First-principles data

As measured, Ni (Fm-3m) has a saturation moment per atom of 0.6 μB (bulk).
Q: What does optB86b-vdW give for Ni [Fm3̄m]?
A: The net magnetic moment μ is 0.59 μB/atom.

Task: estimate the PBE result for alpha-MnTe (spins ferromagnetic).
Answer: net magnetic moment μ 2.04 μB/atom